According to GGA-PBEsol, CoAu5InSn (Pm) (remark: doubtful: the cell and its end members may not have kept one structure) has a mixing energy relative to CoAu₅In₂ and CoAu₅Sn₂ in the Pm structure of 3.232 meV per atom.